According to r2SCAN on r2SCAN+rVV10 geometries, a free-standing (001) film of 6 cation layers cut from tetragonal (P42/nmc) HfO2 (indexed on a 3.6 × 3.6 × 5.2 Å cell, with 2 H2O taken up on each face per 25 Å² cell) (remark: not checked against measurements) has an energy of the parent bulk crystal relative to the bulk monoclinic (P21/c) phase of 147.5 meV per cation. According to LDA on r2SCAN+rVV10 geometries, a free-standing (110) film of 7 cation layers cut from tetragonal (P42/nmc) ZrO2 (indexed on a 3.6 × 3.6 × 5.2 Å cell, bare) (remark: not checked against measurements) has an energy of the parent bulk crystal relative to the bulk monoclinic (P21/c) phase of 54.7 meV per cation.